Calculated properties

G0W0@ωB97X-D3(BJ)//ωB97X-D3(BJ) gives gaseous Zr(NHMe)4 (name: tetrakis(methylamido)zirconium) (remark: not checked against measurements) an IE of occupied level 13, numbered from the top with degenerate levels merged of 35.7 eV.
G0W0@ωB97X-D3(BJ)//ωB97X-D3(BJ) gives gaseous SiOCl (name: chlorooxosilicon) (remark: not checked against measurements) an IE of occupied level 13, numbered from the top with degenerate levels merged of 29.5 eV.
G0W0@ωB97X-D3(BJ)//ωB97X-D3(BJ) predicts that gaseous Rh(dmae) (name: (2-dimethylaminoethoxo)rhodium) (remark: not checked against measurements; a ground state's spin is unsure; spin-contaminated) has an IE of occupied level 13, numbered from the top with degenerate levels merged of 15.0 eV, an IE of occupied level 14, numbered from the top with degenerate levels merged of 16.1 eV, an IE of occupied level 15, numbered from the top with degenerate levels merged of 16.8 eV, an IE of occupied level 16, numbered from the top with degenerate levels merged of 19.2 eV, an IE of occupied level 17, numbered from the top with degenerate levels merged of 21.0 eV and an IE of occupied level 18, numbered from the top with degenerate levels merged of 23.5 eV.
G0W0@ωB97X-D3(BJ)//ωB97X-D3(BJ) predicts that gaseous RuF(CO)3 (name: tricarbonylfluororuthenium) (remark: not checked against measurements) has an IE of occupied level 13, numbered from the top with degenerate levels merged of 20.1 eV, an IE of occupied level 14, numbered from the top with degenerate levels merged of 32.9 eV, an IE of occupied level 15, numbered from the top with degenerate levels merged of 34.9 eV and an IE of occupied level 16, numbered from the top with degenerate levels merged of 36.1 eV.